First-principles data

1. monoclinic Rh2Mn2MgP4 [P21/m]: r2SCAN meta-GGA heat of formation -0.60 eV per atom